Calculated properties

Within SevenNet-0 (machine-learned potential), SrEuO2 [P4/mmm, No. 123] is found to have a formation energy of -2.8 eV per atom.
TiSi2O6 [C222, No. 21] (2 GPa) was studied in PBEsol (remark: doubtful), where its mean electron effective mass equals 2.65 electron masses.